Calculated properties

At the ωB97M-V/SMD//B3LYP-D4 level, the first-formed intermediate in the aqueous reaction of HF2⁻ with the Nb2O5 model cluster NbO(OH)2-ONbO(OH)2 that breaks the niobium–oxygen bond (3 further explicit waters, etchant at 1 mol/L, a path on which the metal first binds the new group; at this point: with the bond whole and a new group other than water on the metal) shows a Nb-O Wiberg bond order (bond to the leaving group) of 0.89, an intrinsic atomic orbital charge on the central Nb of 1.83 e, an intrinsic atomic orbital charge on the leaving O of -0.82 e and a Nb-F Wiberg bond order (new bond) of 0.57.
At the ωB97M-V/SMD//B3LYP-D4 level, the fourth transition state in the aqueous cleavage of the Nb-O bond of NbO(OH)2-ONbO(OH)2 (a cluster model of Nb2O5) by H3PO4 (3 further explicit waters, etchant at 1 mol/L, a path on which the metal first binds the new group; at this point: Nb-O breaks) shows a Nb-O Wiberg bond order (bond to the leaving group) of 0.06, an intrinsic atomic orbital charge on the central Nb of 1.85 e and an intrinsic atomic orbital charge on the leaving O of -0.81 e.
At the ωB97M-V/SMD//B3LYP-D4 level, the intermediate in the aqueous cleavage of the Nb-O bond of NbO(OH)2-ONbO(OH)2 (a cluster model of Nb2O5) by HF with H3O⁺ (3 further explicit waters, etchant at 1 mol/L, its parts already together, a path on which the metal first binds the new group; at this point: with the bond whole and a new group other than water on the metal) shows a Nb-O Wiberg bond order (bond to the leaving group) of 0.51, an intrinsic atomic orbital charge on the central Nb of 1.90 e, an intrinsic atomic orbital charge on the leaving O of -0.81 e and a Nb-F Wiberg bond order (new bond) of 0.67.
According to ωB97M-V/SMD//B3LYP-D4, the TS2 structure for aqueous-phase Nb–O scission of NbO(OH)2-ONbO(OH)2 (a molecular model of Nb2O5) by the HF2⁻ anion (3 further explicit waters, etchant at 1 mol/L, a path on which the metal first binds the new group; at this point: Nb-F forms) has a Nb-O Wiberg bond order (bond to the leaving group) of 0.83, an intrinsic atomic orbital charge on the central Nb of 1.86 e, an intrinsic atomic orbital charge on the leaving O of -0.83 e and a Nb-F Wiberg bond order (forming bond) of 0.05.